DFT-LDA gives Pd₂HgNiO₄ (space group C2/m) a ΔH_f of -0.64 eV atom⁻¹.